vdW-DF-cx gives CaSbO4 (space group P-1) (remark: doubtful: it includes the strain energy of another functional's geometry) a formation energy of -2.0 eV/atom.

r2SCAN gives Ca2SrZn2 (space group Cmmm) a formation energy of -0.2 eV/atom.